Simulation summary

Tl5S2I (I4/mcm) by r2SCAN+rVV10, averaged at 300 K => mean hole mass 0.43 mₑ
SrHgC4 (P6/mmm) by r2SCAN+rVV10, from the optical spectrum => plasma energy of the free electrons 3.70 eV
SrSbSeF (C2/m), wavelength: 633, thickness: 10 by r2SCAN => share of sunlight that a flat surface absorbs 50 %, transmittance of daylight through a film 10 nm thick 76 %, width of the hyperbolic range of photon energy 1.01 eV, contrast of the reflectance between polarisations at 633 nm 48 points
K4CuCl3 (Pm-3m) by r2SCAN+rVV10 => mean electron effective mass 0.75 m_e
Ba2ZnP2 (Ibam) by r2SCAN => formation energy -1.11 eV/atom
Zr2BN (Cmcm) by r2SCAN, Reuss's bound at 300 K => Reuss bulk modulus at 300 K by r2SCAN 203 GPa
Zr13Rh7 (P3m1) by r2SCAN => spin polarisation of the current, negative for the minority spin 0.0 %, lowest plasma frequency of any direction 1.32 eV, highest plasma frequency of any direction 1.52 eV, resistivity times mean free path 34.5 10⁻¹⁶ Ω m², resistivity times mean free path, along the best axis 29.0 10⁻¹⁶ Ω m², resistivity times mean free path, along the worst axis 38.1 10⁻¹⁶ Ω m²
YbClF (P4/nmm) by r2SCAN => volume 17.2 Å³/atom
Bi2GeO5 (Cmc21) by r2SCAN => formation energy -1.53 eV/atom
NaCaSb (Pnma) by evGW0 from r2SCAN => least direct gap by evGW0 2.39 eV
WO2Br2 (Cc) by HSE06 => calculated band gap 2.06 eV
ThSc (Fd-3m) by r2SCAN+rVV10 => density 8.21 g/cm³, energy above competing phases 95 meV/atom, cohesive energy 5.23 eV/atom, states at Fermi level 1.63 per eV per atom
SrPtGe (I41md) by r2SCAN => formation energy -0.95 eV/atom
pyrite-type SiP2 (Pa-3) by isotropic Eliashberg theory in PBEsol => superconducting temperature by isotropic Eliashberg theory 0.0 K
LaTeCl (P4/nmm) by r2SCAN+rVV10 => density 5.89 g/cm³, energy above competing phases -24 meV/atom, cohesive energy 5.05 eV/atom
Sr2CoSbO6 (I4/mmm) by r2SCAN+U => largest atomic moment 2.98 μB, magnetisation 0.00 T, lead of parallel spins over the best other order -67.8 meV per magnetic atom
LiAgCrO4 (R3) by r2SCAN+rVV10 => net magnetic moment 0.00 μB/atom
garnet-type calcium scandium germanate by r2SCAN => electronic permittivity 3.54, lowest optical vibration at Γ 105 cm⁻¹, highest vibration at Γ, with the longitudinal shift 826 cm⁻¹
Bi(TeO3)F (P21/c) by r2SCAN => electronic permittivity 4.57
In10Pb3Te3 (P4/mmm) by r2SCAN+rVV10 => volume 29.2 Å³/atom
orthorhombic ruthenium ditelluride by HSE06 => calculated least direct gap 1.72 eV
Zn2SnSiSb4 (I-4) by r2SCAN with independent particles and r2SCAN's gap, at long wavelengths => long-wave birefringence by independent particles 0.011, long-wave refractive index by independent particles 3.99
sulphur dichloride (Aea2) by r2SCAN+rVV10 => field gradient Vzz at Cl 38.64 10²¹ V/m², asymmetry η of the gradient at Cl 0.17, quadrupole resonance frequency of ³⁵Cl 38.34 MHz, quadrupole coupling of ³⁵Cl 76.32 MHz
Bi4SnTe7 (P-3m1) by rev-vdW-DF2 => volume 34.4 Å³/atom
LaGaTeO6 (P312) by HSE06 => calculated band gap 5.16 eV
PbSnOF2 (C2/m) by r2SCAN+rVV10 => volume 18.7 Å³/atom
MgZnAs4 (F222) by DD-r2SCANH with spin-orbit coupling => excess of the least direct gap over the band gap by DD-r2SCANH 0.00 eV
barium magnesium carbonate (R-3c) by r2SCAN => density 3.83 g/cm³, energy above competing phases 1 meV/atom, cohesive energy 5.93 eV/atom; vs experimental value: BaMg(CO3)2 (norsethite, R32): density 3.837 g/cm³
Hg4TaCl6 (C2/m) by r2SCAN+rVV10 => density 7.28 g/cm³, cohesive energy 2.77 eV/atom, states at Fermi level 0.124 per eV per atom
Ag2TaVO6 (R3) by DD-r2SCANH with spin-orbit coupling => calculated band gap 2.67 eV
Li3PO4 (Pnma) by r2SCAN => lattice thermal conductivity in its best direction at 300 K by the Boltzmann equation in r2SCAN 13.60 W/(m K), free path beyond which half of the heat is carried at 300 K by the Boltzmann equation in r2SCAN 59.6 nm, mean lattice thermal conductivity with one isotope of each element at 300 K by the Boltzmann equation in r2SCAN 12.63 W/(m K), share of the heat-carrying phonons' scattering that is by four-phonon collisions at 300 K by the Boltzmann equation in r2SCAN 6 %
KCu4P2 (R-3m) by PBE => density 4.95 g/cm³, energy above competing phases -22 meV/atom, cohesive energy 3.35 eV/atom, states at Fermi level 0.26 per eV per atom